Relaxed structures from a DFT study of interstitial Si near the interface of SiO2 on Si3N4

They can include metastable forms and reference structures, such as a clean host or a free molecule. Learned potentials proposed many of the starting structures, and made any amorphous part.

A periodic cell (H22N162O150Si195, charge -1, net moment 1 μB), relaxed in HSE06:
529
Lattice="11.3 11.3 0 -11.3 11.3 0 0.0291 0.0511 25.4063" pbc="T T T"
O 6.307 10.138 0.139
O -4.992 10.152 0.128
Si -4.433 8.63 0.233
Si 6.873 8.62 0.25
O -2.279 5.899 0.35
N 1.801 6.481 0.345
Si -8.083 9.737 0.3
Si 3.226 9.726 0.31
O -0.81 10.593 0.346
O 10.504 10.586 0.318
N 1.797 17.776 0.344
N -0.575 7.875 0.433
O -2.302 17.219 0.373
N -0.577 19.169 0.44
Si -1.651 2.26 0.687
Si -1.665 13.557 0.712
O 5.006 5.919 0.797
N -7.104 8.377 0.799
N 4.2 8.365 0.82
O 4.998 17.227 0.783
O -0.203 2.957 0.942
N 1.683 9.273 0.877
N 1.681 20.571 0.875
O -0.216 14.255 0.951
Si 1.164 2.03 1.057
N 3.787 11.144 1.081
N -7.516 11.151 1.08
Si 1.154 13.331 1.067
Si -5.161 16.096 1.091
Si 6.131 16.106 1.075
N -2.984 3.105 1.28
Si 3.49 3.839 1.324
Si -5.785 10.916 1.276
Si 5.518 10.912 1.28
N -2.999 14.4 1.304
Si 3.486 15.138 1.315
Si -1.283 6.62 1.401
Si -1.286 17.918 1.421
N -5.025 12.341 1.621
N 6.282 12.341 1.601
O -8.733 13.848 1.672
O 2.564 13.849 1.667
N -6.203 14.814 1.725
N 5.097 14.819 1.708
N -4.674 7.967 1.813
N 6.638 7.964 1.838
N 9.275 12.179 1.814
Si -0.673 11.134 1.902
Si 10.63 11.133 1.876
N -2.028 12.182 1.857
N -0.084 5.519 1.997
Si 1.535 6.143 1.967
N -0.09 16.808 1.999
Si 1.528 17.438 1.965
Si -3.522 12.901 2.09
Si 7.787 12.906 2.06
N 0.691 0.884 2.202
N 0.679 12.192 2.224
N 2.722 4.969 2.331
N 2.723 16.27 2.323
N -4.181 5.289 2.415
Si -6.265 8.423 2.363
Si 5.043 8.42 2.381
N -4.183 16.581 2.44
Si 1.316 9.2 2.577
Si 1.31 20.496 2.572
Si -5.777 13.458 2.726
Si 5.529 13.461 2.701
Si -3.253 3.903 2.791
N -6.087 10.061 2.788
N 5.212 10.062 2.796
Si -3.259 15.194 2.82
N -0.309 21.079 2.847
Si -3.901 6.931 2.938
N -2.146 7.12 2.876
H -1.016 9.058 2.949
N -0.305 9.775 2.865
Si -7.536 11.024 2.877
Si 3.76 11.025 2.874
N -2.143 18.391 2.916
Si -3.897 18.22 2.963
H -1.021 20.366 2.96
N 1.49 7.549 3.075
N 1.473 18.846 3.074
Si -0.309 4.627 3.449
N -4.224 13.848 3.422
N 7.085 13.854 3.391
H 3.635 6.897 3.481
N -8.905 10.184 3.503
N 2.39 10.193 3.508
Si -0.309 15.91 3.45
H 3.619 18.201 3.462
N -6.986 12.565 3.629
N 4.313 12.573 3.596
N 0.882 3.425 3.731
N -1.797 3.863 3.725
N -6.901 7.502 3.673
N 4.422 7.489 3.695
N 0.892 14.723 3.726
N -1.797 15.139 3.738
Si 0.719 1.691 3.817
Si 2.387 4.238 3.84
Si 0.717 12.997 3.84
Si 2.393 15.541 3.833
H -1.552 1.89 4.125
H -1.572 13.117 4.114
N -0.822 1.263 4.424
Si -1.639 6.737 4.512
N -0.808 12.587 4.496
N -0.137 6.007 4.63
N 6.843 7.348 4.593
N -4.48 7.397 4.551
N -0.125 17.275 4.638
Si -1.637 17.978 4.551
N 2.419 5.662 4.723
Si 1.351 6.918 4.72
N 2.422 16.963 4.716
Si 1.347 18.21 4.721
N -9.332 12.438 4.89
N 1.978 12.443 4.89
N 3.441 3.522 4.978
N 3.455 14.83 4.963
N -2.862 5.578 5.083
Si -6.06 7.226 5.143
Si -9.392 10.713 5.091
Si 1.901 10.72 5.107
Si -7.771 13.159 5.101
Si 3.54 13.167 5.066
H 7.515 13.724 5.138
Si 5.256 7.198 5.168
H -3.886 13.762 5.221
N -2.84 16.812 5.156
Si -2.253 4.05 5.444
Si -2.229 15.278 5.471
N 0.352 10.425 5.717
N 0.347 21.695 5.659
N -2.038 7.814 5.803
Si 10.302 11.579 5.751
Si -3.51 6.88 5.889
Si -0.975 11.631 5.85
N 8.158 13.974 5.899
Si 3.318 16.286 5.946
Si -3.503 18.115 5.942
N -2.018 19.032 5.859
Si 3.313 4.98 5.953
N 4.869 5.66 6.025
N -3.231 13.995 5.974
N 4.861 16.997 5.997
H 5.571 10.687 6.139
N 1.86 7.687 6.204
N -8.228 10.137 6.236
N 3.075 10.133 6.232
N 8.963 10.621 6.231
N 1.866 18.977 6.207
N -2.362 10.72 6.301
H -0.32 16.144 6.338
H -0.523 5.118 6.428
H -5.75 10.678 6.431
N -6.232 8.294 6.535
N 5.07 8.275 6.549
N 4.224 12.823 6.609
N -1.027 15.48 6.628
N -1.162 4.376 6.679
N -7.131 12.833 6.681
Si -7.943 8.513 6.787
Si 3.356 8.515 6.79
Si -2.003 9.105 6.878
Si 4.366 11.108 6.85
Si -1.98 20.343 6.888
Si -7.027 11.131 6.973
N -0.574 0.826 7.294
N 2.287 5.146 7.357
N -4.285 6.588 7.361
Si 0.386 10.615 7.437
N -0.516 12.128 7.396
N 2.297 16.426 7.362
Si -5.513 16.562 7.443
Si 5.824 16.595 7.382
N -4.304 17.841 7.408
Si 0.359 21.921 7.368
Si 7.506 13.766 7.468
N 6.13 14.881 7.461
Si -3.829 13.785 7.565
Si 1.828 6.765 7.726
N 7.71 9.136 7.716
N -3.606 9.177 7.716
Si 8.019 10.867 7.685
N 6.847 12.118 7.742
N -5.242 14.836 7.653
Si 1.853 18.054 7.734
Si -4.968 8.157 7.833
Si -3.317 10.906 7.771
Si 6.328 8.132 7.851
N -0.554 9.252 7.932
N -4.517 12.173 7.93
Si 4.774 13.87 7.941
N -0.525 20.561 7.942
N -9.68 11.5 8.14
Si -6.636 13.846 8.091
N 0.562 3.15 8.246
Si -1.069 3.799 8.247
Si -0.966 15.013 8.241
N 3.168 7.662 8.305
N 1.645 11.438 8.289
N 0.675 14.378 8.335
N 3.184 18.971 8.305
Si 0.513 1.485 8.394
N -2.373 2.696 8.475
N -2.364 14.006 8.51
Si 1.934 4.053 8.618
N 4.336 10.794 8.554
Si 0.543 12.722 8.577
N -7.103 10.851 8.697
Si 2.049 15.304 8.65
N 4.969 16.861 8.828
N 4.899 5.529 8.86
N 0.541 6.869 8.881
N -8.059 14.375 8.875
N 3.434 14.409 8.855
N 0.608 18.231 8.927
Si 5.735 11.673 9.114
N -2.461 11.162 9.229
N 8.86 11.154 9.161
Si -5.659 11.679 9.24
Si 0.2 8.517 9.267
Si 0.259 19.876 9.289
Si -6.969 7.027 9.418
Si 4.291 7.006 9.44
N -5.674 8.176 9.446
Si 2.716 10.729 9.433
Si -8.72 10.965 9.434
N 5.61 8.138 9.459
N 5.435 13.272 9.475
N -1.127 4.84 9.61
Si 9.393 12.745 9.559
Si -1.952 12.772 9.638
N -1.005 16.105 9.56
H -6.032 16.269 9.619
H 5.366 16.323 9.589
N -6.232 13.165 9.713
N 1.667 9.367 9.837
N 1.695 20.835 9.866
N -0.228 1.26 9.953
H -1.888 16.173 10.042
N -0.308 12.566 10.076
N 1.8 16.148 10.137
H -1.902 4.666 10.232
N 1.674 4.813 10.152
Si 0.208 5.718 10.201
Si 0.307 17.001 10.18
N -4.886 10.656 10.316
N 6.448 10.664 10.268
Si -7.767 13.596 10.415
Si 4.056 13.784 10.388
Si -3.313 11.191 10.701
Si 8.034 11.171 10.654
N -8.914 12.285 10.67
N -0.482 8.609 10.831
Si 5.846 9.152 10.828
Si -5.47 9.148 10.85
N -0.392 19.948 10.873
N 3.818 6.494 11.023
N -3 12.898 10.985
N 8.432 12.868 10.954
N 3.893 17.862 11.011
H -2.484 18.285 11.003
H -2.588 6.972 11.133
Si 2.884 5.026 11.337
Si 3.046 12.07 11.291
Si 3.01 16.374 11.32
Si 0.625 0.849 11.36
Si 1.065 9.194 11.441
Si 1.164 20.495 11.461
Si 0.336 12.278 11.64
N 3.99 15.008 11.627
N -7.688 14.78 11.707
Si -1.315 18.789 11.739
N -0.167 6.232 11.844
Si -1.384 7.509 11.78
N -0.103 17.518 11.809
O 7.035 8.757 11.897
N 4.462 9.14 11.91
N -6.871 9.19 11.919
N 1.791 12.996 11.896
O -4.313 8.755 11.955
N 8.675 10.756 12.217
Si -7.538 7.648 12.323
Si 3.707 7.636 12.311
N 0.699 10.604 12.288
N -10.4 10.662 12.261
N -2.718 10.812 12.282
N 1.982 8.03 12.426
N 2.029 19.311 12.417
Si 9.056 12.463 12.469
N -0.541 1.588 12.581
Si -2.461 12.539 12.557
O 2.285 16.728 12.747
O 2.198 5.423 12.766
N -0.837 12.951 12.752
Si 1.111 6.616 12.942
Si 1.164 17.884 12.917
Si 7.402 9.944 12.985
Si -3.955 9.96 13.032
N 6.044 11.062 13.032
O -5.75 16.012 12.958
O 5.768 16.05 13.05
N -5.311 11.071 13.071
N -1.696 8.21 13.32
Si -6.764 10.231 13.337
Si 4.548 10.234 13.299
Si -6.874 14.853 13.269
Si 4.597 14.911 13.266
N -1.702 19.417 13.284
H -1.123 9.038 13.455
H -1.141 20.239 13.481
O 3.099 10.902 13.633
O -8.121 11.085 13.552
O 8.016 12.938 13.645
O -6.107 13.503 13.643
O 5.395 13.562 13.623
O -3.487 13.032 13.72
N 4.602 7.04 13.753
N -6.63 7.061 13.767
Si -9.684 10.719 13.801
Si 1.483 10.717 13.797
Si 6.485 12.445 13.945
Si -5.343 17.259 13.911
O -3.895 18.047 13.866
Si -5.242 6.014 13.984
O -3.808 6.803 13.965
Si -4.97 12.454 14.012
Si 0.069 1.878 14.126
O 1.136 3.078 14.194
Si 0.001 13.258 14.178
O 1.042 14.482 14.285
O 0.785 6.836 14.528
O 0.809 18.135 14.494
Si -2.909 19.218 14.48
O 3.512 3.805 14.631
Si -2.866 8.014 14.551
N 7.577 9.433 14.626
O -10.439 11.856 14.626
O 0.798 11.91 14.615
O 3.554 15.058 14.563
O 1.179 9.429 14.715
N -3.78 9.475 14.68
O 1.383 20.702 14.676
N -6.511 9.545 14.924
N 4.87 9.542 14.879
O -1.088 2.164 15.196
Si 4.469 7.937 15.226
Si -6.83 7.916 15.257
O -1.12 13.541 15.297
O -5.136 16.476 15.326
Si 2.176 3.308 15.425
O -5.093 5.238 15.41
Si 2.204 14.616 15.401
Si 1.466 19.291 15.44
Si 1.417 8.031 15.451
O -5.037 11.836 15.521
O 6.405 11.824 15.458
Si 6.293 10.185 15.607
Si -5.079 10.193 15.66
O 2.971 7.74 15.759
O 2.99 18.92 15.796
O -2.205 19.012 15.921
O -2.167 7.839 15.997
O -8.928 13.189 16.244
O 2.4 13.181 16.205
O 5.54 7.393 16.347
O -5.754 7.442 16.398
O 1.453 4.372 16.46
O 1.541 15.674 16.512
Si -5.023 17.282 16.715
Si -1.093 1.988 16.793
Si -5.003 6.047 16.791
O -0.848 17.044 16.848
O -0.871 5.805 16.859
O 0.795 8.191 16.932
Si -1.066 13.299 16.872
O 0.792 19.509 16.887
O 6.174 9.966 17.227
O -2.55 12.833 17.238
O 8.725 12.829 17.166
Si -2.037 18.07 17.22
O 0.057 0.974 17.278
Si -2.02 6.858 17.27
O -5.164 9.963 17.274
Si 1.688 12.194 17.333
O 0.081 12.253 17.284
O -3.533 17.425 17.34
Si 0.142 4.674 17.405
O -3.518 6.231 17.408
Si -9.639 12.194 17.367
Si 0.207 15.961 17.433
O -0.782 3.369 17.531
O -9.367 10.568 17.471
O 1.962 10.566 17.45
O -0.687 14.644 17.654
O -5.865 16.417 17.748
O 5.466 16.466 17.817
Si 1.216 9.255 18.093
Si 1.201 20.535 18.088
O -6.63 14.079 18.38
O 4.696 14.096 18.378
Si -5.478 10.768 18.648
Si 5.836 10.765 18.601
Si -3.348 13.09 18.598
Si 7.963 13.085 18.553
O -4.044 14.553 18.611
O 7.28 14.555 18.598
O -1.67 18.811 18.632
O -1.626 7.551 18.693
O 4.382 11.459 18.742
O 6.826 12.003 18.727
O -9.05 12.855 18.727
O 2.273 12.866 18.692
Si -5.521 15.206 18.738
O -0.219 20.984 18.733
O -0.19 9.73 18.753
O -6.938 11.447 18.788
O -4.489 12.006 18.758
Si 5.806 15.213 18.758
O 0.547 5.087 18.898
O 0.581 16.457 18.915
Si -7.489 12.933 19.134
Si 3.828 12.94 19.11
O 2.103 8.422 19.198
O 2.086 19.693 19.188
Si -1.342 20.131 19.532
Si -1.309 8.888 19.566
O 9.043 12.793 19.711
O -2.727 9.618 19.801
O 8.548 9.572 19.771
O -2.283 12.817 19.77
O 6.026 9.831 19.921
O -5.263 9.838 19.963
O 3.83 6.576 20.217
O -5.583 15.923 20.178
O 5.741 15.894 20.215
O 3.838 17.863 20.216
Si 0.721 4.977 20.493
Si 2.497 7.482 20.473
Si 0.729 16.285 20.508
Si 2.505 18.77 20.477
O 1.828 3.82 20.718
O -7.398 13.412 20.672
O 3.898 13.405 20.657
O 1.819 15.109 20.717
Si 7.356 9.836 20.849
O 1.304 6.447 20.906
Si -3.925 9.851 20.88
O 1.323 17.743 20.952
O -0.72 20.028 21.042
Si 4.826 5.617 21.084
O -0.684 8.78 21.071
Si 4.831 16.903 21.09
Si 8.96 12.277 21.24
O -0.656 4.546 21.291
Si -2.348 12.301 21.295
O -0.653 15.855 21.301
Si 3.119 3.25 21.504
O -3.64 11.323 21.549
O 7.654 11.316 21.492
Si 3.113 14.537 21.497
O 10.223 11.343 21.607
O -1.065 11.388 21.649
O 2.864 8.46 21.722
O 2.878 19.763 21.715
O 3.975 4.549 21.962
O -5.513 6.525 21.984
O 5.788 6.527 21.984
O -4.022 8.698 22.013
O 7.253 8.705 22.005
O 8.963 13.693 22.034
O 3.967 15.838 21.96
O -2.354 13.719 22.083
Si -0.478 21.237 22.127
Si -0.455 9.984 22.16
O 1.123 10.284 22.39
O 1.099 21.547 22.352
Si -1.264 3.544 22.453
Si -1.261 14.862 22.474
O -8.649 13.767 22.81
O 2.647 13.755 22.807
Si -4.49 7.394 22.873
Si 6.805 7.399 22.877
O -0.017 2.687 22.994
Si -9.122 9.206 22.958
Si 2.186 9.212 22.969
O -0.02 13.988 23.002
O -3.211 6.478 23.273
O -3.214 17.784 23.279
O -1.163 9.477 23.515
O -1.175 20.745 23.496
Si 1.402 2.946 23.68
O -1.98 4.318 23.684
Si 1.402 14.24 23.682
O -1.957 15.646 23.711
O 1.45 4.623 23.754
O 1.273 8.153 23.794
O 1.448 15.918 23.752
O 1.272 19.448 23.794
O 3.68 6.546 24.015
O 3.672 17.849 24.004
O -8.095 9.838 24.055
O 3.228 9.819 24.065
Si -2.966 5.359 24.432
N -5.189 7.787 24.385
N 6.115 7.78 24.399
Si -2.967 16.672 24.446
Si 2.541 5.507 24.584
Si 2.538 16.807 24.578
H -1.737 1.828 24.721
H -1.76 13.118 24.749
O 1.504 1.89 24.903
O 1.494 13.19 24.912
O -4.377 4.768 25.014
O -4.372 16.065 25.026
Si -6.596 7.17 25.128
Si 4.71 7.162 25.144
Si -1.341 9.275 25.101
Si -1.339 20.564 25.089
O 3.357 4.24 25.183
O 3.357 15.54 25.174
Si 1.078 7.998 25.385
O -2.858 8.882 25.351
O 8.444 8.885 25.36
Si 1.077 19.294 25.386
